Calculated properties

At the r2SCAN meta-GGA level, Mg₅₆GeSi₇N₄₈ (F222) shows a formation energy of -0.94 eV atom⁻¹.
According to r2SCAN meta-GGA, FeNi₂ (Immm) has a formation energy of -0.08 eV atom⁻¹.
According to r2SCAN+rVV10, CuScSeS (P3m1) has a formation energy of -1.39 eV atom⁻¹.
According to r2SCAN meta-GGA, BaCu₉Sn₄ (I4/mcm) has a formation energy of -0.15 eV atom⁻¹.